Calculated properties

CdIn2S4 (#166) by HLE16 → directionally averaged hole effective mass (harmonic mean) 1.175 m0; vs experiment: CdIn2S4 (Fd-3m): hole mass = 0.3 m_e
Ag2CuPO4 (#1), uniaxial [001] strain of +1.6% by BEEF-vdW → directionally averaged hole effective mass (harmonic mean) 2.782 m0
HgMgSe2 (Cmc21), on the lattice of CdMgSe2 by TM → directionally averaged hole effective mass (harmonic mean) 0.551 m0
Hf2Sn3S6Se4 (#156), at p = 1 GPa by r2SCAN+D3(BJ) → directionally averaged hole effective mass (harmonic mean) 0.347 m0
Cs4RbCuSb2 (#166), uniaxial [1-100] strain of +1% by r2SCAN (remark: doubtful) → directionally averaged hole effective mass (harmonic mean) 0.994 m0
chalcopyrite MgSiP2 (I-42d), -1.5% uniaxial strain along [110] by PBEsol → directionally averaged hole effective mass (harmonic mean) 0.344 m0, energy relative to the unstrained structure 1.073 meV/atom, axial stress under uniaxial loading (tensile positive) -1.104 GPa
C22H10Cl4N2 (P-1), at 4 GPa by PBEsol+D3(BJ) (remark: doubtful) → directionally averaged hole effective mass (harmonic mean) 1.473 m0
Pb3Hg2S4Se (#119), constrained to the Cd3Hg2S4Se lattice by PBEsol → directionally averaged hole effective mass (harmonic mean) 0.656 m0
Al6MoO12 (#148) by rMS-RPBEl (remark: doubtful) → directionally averaged hole effective mass (harmonic mean) 2.682 m0
Pb8S3Se4Te (#123) by SCAN (remark: doubtful: the gap is so narrow that the bands may be inverted) → directionally averaged hole effective mass (harmonic mean) 0.168 m0
alpha-quartz GeO2 by MGGAC (remark: doubtful) → directionally averaged hole effective mass (harmonic mean) 4.250 m0
WMoS3Se, 2D sheet by mTASK → directionally averaged hole effective mass (harmonic mean) 0.438 m0